Simulation summary

Q: What does DFT (r2SCAN) give for orthorhombic La$_2$Cu$_2$Si (space group Cmmm, #65)?
A: The wavelength (dip in reflectance) is 620 nm and the reflectance (dip in reflectance) is 50 %.

Q: What does DFT (r2SCAN) give for tetragonal Ca$_2$Cu$_2$Ag (space group P4/mbm, #127)?
A: The wavelength (dip in reflectance) is 600 nm and the reflectance (dip in reflectance) is 67 %.

Q: What does DFT (r2SCAN) give for orthorhombic Sc$_3$TiN$_4$ (space group Cmmm, #65)?
A: The wavelength (dip in reflectance) is 720 nm and the reflectance (dip in reflectance) is 5 %.

Q: What does DFT (r2SCAN) give for tetragonal LaPd$_6$Te$_2$ (space group I4mm, #107)?
A: The wavelength (dip in reflectance) is 500 nm and the reflectance (dip in reflectance) is 42 %.